Simulation summary

tetragonal YScAgAu [P4mm, tetragonal] by r2SCAN => mean Bader charge on yttrium atoms 1.65 e, mean Bader charge on scandium atoms 1.60 e, mean Bader charge on silver atoms -1.45 e, mean Bader charge on gold atoms -1.80 e
hexagonal Y₅Ru₁₉P₁₂ [P6̄2m, hexagonal] by r2SCAN => mean Bader charge on yttrium atoms 1.76 e, mean Bader charge on ruthenium atoms -0.19 e, mean Bader charge on phosphorus atoms -0.43 e
trigonal SrNpZrO₆ [P3̄1c, trigonal] by r2SCAN+U => mean Bader charge on strontium atoms 1.70 e, mean Bader charge on neptunium atoms 2.81 e, mean Bader charge on zirconium atoms 2.63 e, mean Bader charge on oxygen atoms -1.19 e
monoclinic MgIn₃Ga₄ [C2/m, monoclinic] by r2SCAN => mean Bader charge on magnesium atoms 1.48 e, mean Bader charge on indium atoms -0.04 e, mean Bader charge on gallium atoms -0.34 e
Pt2Cm5O12 [C2/m] by r2SCAN => mean Bader charge on platinum atoms 1.62 e, average QTAIM charge on Cm 2.17 e, mean Bader charge on oxygen atoms -1.17 e
orthorhombic Ta₃WMn₄ [Pmmm, orthorhombic] by r2SCAN => mean Bader charge on tantalum atoms 0.79 e, mean Bader charge on tungsten atoms -0.06 e, mean Bader charge on manganese atoms -0.58 e
orthorhombic lithium dihydrogen phosphite [Pna2₁, orthorhombic] by r2SCAN => mean Bader charge on lithium atoms 0.91 e, mean Bader charge on hydrogen atoms 0.05 e, mean Bader charge on phosphorus atoms 3.66 e, mean Bader charge on oxygen atoms -1.55 e
Pd8ZnAs2 [Cm] by r2SCAN => mean Bader charge on palladium atoms -0.12 e, mean Bader charge on zinc atoms 0.54 e, mean Bader charge on arsenic atoms 0.21 e
tetragonal RbLiTeO₄ [I4̄, tetragonal] by r2SCAN => mean Bader charge on rubidium atoms 0.89 e, mean Bader charge on lithium atoms 0.90 e, mean Bader charge on tellurium atoms 3.17 e, mean Bader charge on oxygen atoms -1.24 e
Fr3VBr6 [R-3c] by r2SCAN+U+rVV10 => mean Bader charge on francium atoms 0.86 e, mean Bader charge on vanadium atoms 1.66 e, mean Bader charge on bromine atoms -0.71 e
tetragonal TiFe₂Ni₉ [P4/mmm, tetragonal] by r2SCAN => mean Bader charge on titanium atoms 1.45 e, mean Bader charge on iron atoms 0.54 e, mean Bader charge on nickel atoms -0.28 e
C8H16CaO9P2 [C2/c] by r2SCAN+rVV10 => mean Bader charge on calcium atoms 1.69 e, mean Bader charge on hydrogen atoms 0.34 e, mean Bader charge on carbon atoms -0.19 e, mean Bader charge on phosphorus atoms 3.65 e, mean Bader charge on oxygen atoms -1.44 e
tetragonal RbAlTe₂ [I4/mcm, tetragonal] by r2SCAN+rVV10 => mean Bader charge on rubidium atoms 0.78 e, mean Bader charge on aluminum atoms 1.99 e, mean Bader charge on tellurium atoms -1.38 e
monoclinic Sr₄Ca₃Ag₂ [C2/m, monoclinic] by r2SCAN => mean Bader charge on strontium atoms 0.86 e, mean Bader charge on calcium atoms 0.43 e, mean Bader charge on silver atoms -2.38 e
orthorhombic CsVSe₃ [C222₁, orthorhombic] by r2SCAN+rVV10 => mean Bader charge on cesium atoms 0.80 e, mean Bader charge on vanadium atoms 1.43 e, mean Bader charge on selenium atoms -0.74 e
Ni3GaB [P63/mmc] by r2SCAN => mean Bader charge on nickel atoms -0.08 e, mean Bader charge on gallium atoms 0.38 e, mean Bader charge on boron atoms -0.14 e
triclinic C₁₅H₁₁NO₄S [P1̄, triclinic] by r2SCAN+rVV10 => mean Bader charge on carbon atoms 0.11 e, mean Bader charge on hydrogen atoms 0.17 e, mean Bader charge on oxygen atoms -1.30 e, mean Bader charge on nitrogen atoms -1.46 e, mean Bader charge on sulfur atoms 3.22 e
CaMg9Zn3 [C2/m] by r2SCAN => mean Bader charge on calcium atoms 1.29 e, mean Bader charge on magnesium atoms 0.99 e, mean Bader charge on zinc atoms -3.26 e
orthorhombic TaRu₂ [Cmmm, orthorhombic] by r2SCAN => mean Bader charge on tantalum atoms 1.29 e, mean Bader charge on ruthenium atoms -0.65 e
orthorhombic Mg₅HfIr₆ [Cmmm, orthorhombic] by r2SCAN => mean Bader charge on magnesium atoms 1.62 e, mean Bader charge on hafnium atoms 1.80 e, mean Bader charge on iridium atoms -1.65 e
orthorhombic La₄Ni₃Ge₈ [Pmm2, orthorhombic] by r2SCAN => mean Bader charge on lanthanum atoms 1.51 e, mean Bader charge on nickel atoms -0.45 e, mean Bader charge on germanium atoms -0.58 e
La6FeAs2 [P-62m] by r2SCAN+rVV10 => mean Bader charge on lanthanum atoms 0.85 e, mean Bader charge on iron atoms -1.47 e, mean Bader charge on arsenic atoms -1.81 e
tetragonal ZrCoNiSi₂ [I4̄m2, tetragonal] by r2SCAN => mean Bader charge on zirconium atoms 1.69 e, mean Bader charge on cobalt atoms -0.58 e, mean Bader charge on nickel atoms -0.67 e, mean Bader charge on silicon atoms -0.22 e
monoclinic BaPb₅Br₁₂ [C2/m, monoclinic] by r2SCAN+rVV10 => mean Bader charge on barium atoms 1.55 e, mean Bader charge on lead atoms 1.20 e, mean Bader charge on bromine atoms -0.63 e